Calculated properties

| Compound | Symmetry | Theory | Remark | Result |
|---|---|---|---|---|
| tetragonal Al₆VHf | P4/mmm, No. 123 | PET-MAD-S 1.6 (machine-learned potential) | - | elastic constant C44 102.4 GPa; Poisson's ratio (Hill average) 0.167; longitudinal speed of sound in a polycrystal 6.991 km/s; transverse speed of sound in a polycrystal 4.419 km/s; elastic Debye temperature 577.8 K |
| TiRhAl6 | P4/mmm | HSE06 | - | elastic constant C33 197.1 GPa; elastic constant C44 94.62 GPa; Poisson's ratio (Hill average) 0.256; longitudinal speed of sound in a polycrystal 7.288 km/s; transverse speed of sound in a polycrystal 4.175 km/s; elastic Debye temperature 560.9 K |
| trigonal ordered Ca₀.₅Sr₂.₅As₂ | P3̄m1, No. 164 | PBEsol | - | energy of formation -1.10 eV per atom |
| trigonal ZnCaFr₂I₆ | P3̄m1, No. 164 | AM05 | doubtful: it includes the strain energy of another functional's geometry | energy of formation -1.30 eV per atom |